Computed values

At the LDA level, neutral C(i) in ZrCr6P4 in P-6m2 (supercell size: 33 atoms) shows a DOS within ~0.4 eV of EF of 0.958 states/eV per atom, a spin polarization P close to the Fermi level of 23.91 %, a net spin magnetization integrated over the cell of 11.51 Bohr magnetons and a largest on-site spin moment of 1.171 Bohr magnetons.
At the r²SCAN level, MnPt4Pd3 in I4/mmm shows a DOS within ~0.4 eV of EF of 1.021 states/eV per atom, a spin polarization P close to the Fermi level of 0.92 % and a largest on-site spin moment of 4.166 Bohr magnetons.
According to r²SCAN, neutral V(In) (next to 2 In and 8 La) in La5In3 in C2/c (supercell size: 32 atoms) has a DOS within ~0.4 eV of EF of 1.075 states/eV per atom.
According to GGA-PBEsol, Ge substituting for Si (3-fold site) in Hf2Ni2Si3 in P21/m (1 in 12) has a DOS within ~0.4 eV of EF of 0.418 states/eV per atom.